Simulation summary

Compound; Symmetry; System; Theory; Remark; Result
H2Cd2O3; P-3m1, No. 164; atomically thin sheet, thickness of 2 layers; G0W0+BSE; -; "binding energy Eb of the lowest-energy direct exciton 0.600 eV; spectral position of the lowest-energy bright exciton 1.590 eV"
Rb3RhCl2F4; C2/m, No. 12; -; r2SCAN meta-GGA; -; cell volume per atom 25 Å3/atom
BaScAgS2Se; Cmcm, No. 63; Co dopant on an Ag site, substituted fraction x = 1/6; r2SCAN+rVV10; -; "total magnetization of the cell 2 Bohr magnetons; maximum site-projected spin moment 1.852 Bohr magnetons"
MgCo2B2; I4/mmm; -; r2SCAN meta-GGA; -; "a-axis lattice constant 3.435 angstrom; lattice constant c 8.145 angstrom"
La8GeSe4S3; R-3m, No. 166; -; PBEsol+D3(BJ); doubtful: it includes the strain energy of another functional's geometry; heat of formation -2.0 eV per atom
La2Rh3AuSb4; P-4m2, No. 115; neutral antisite Rh on the Sb sublattice (site 3 of 3), calculated in a cell of 30 atoms; r2SCAN meta-GGA; -; "mean radial displacement of the defect's first coordination shell (positive outward) -0.160 angstrom; largest atomic shift in the host crystal 0.245 angstrom"
(1 0 1) ThAsS surface; P4/nmm, No. 129; 10.7 Å thick; HSE06 hybrid DFT; -; theoretical band gap 0.0 eV
Ti3C2Si MAX phase; -; S dopant on a C site, substituted fraction x = 1/16; DFT (PBEsol); -; substitution energy 0.1 eV
Hf3S3Se2Te; R3; sheet, 1 layer; HLE16; doubtful; ionization potential (IP) 6.9 eV
HfRh2Al5; I4/mmm, No. 139; neutral Al interstitial, 40-atom cell, chemical potentials of the pure elements; MACE-MPA-0 (machine-learned potential); -; E_form 1.8 eV
(1 0 0) LaIr2GeP surface; P4/nmm, No. 129; 8.3 Å thick; r2SCAN+SOC; -; density of states N(E) averaged over approximately EF ± 0.2 eV 0.563 states/eV per atom
Fe2Co4NiPd3; P1, No. 1; -; r2SCAN meta-GGA; doubtful: it includes the strain energy of another functional's geometry; energy relative to the composition-weighted average of FeCo2Ni2 and FeCo2Pd2 in their C2/m forms 15.07 meV atom⁻¹
K2NaGaAs2; -; (010) thin film, roughly 7 Å in thickness, outermost K sites occupied by Cs; PBEsol+D3(BJ); -; CBM depth below vacuum 1.1 eV
(10-10) Ti2Co3Ge surface; P63/mmc, No. 194; 8.3 Å thick; SevenNet-0 (machine-learned potential); -; specific surface energy 2.1 J m⁻²
WPt5; R32; (10-10) surface, 4.2 Å film; HSE06 hybrid DFT; -; work function φ 5.1 eV
Mg8Bi; I4/mmm; (100) surface, 9.7 Å film; HSE06 hybrid DFT; doubtful: it includes the strain energy of another functional's geometry; specific surface energy 0.7 J m⁻²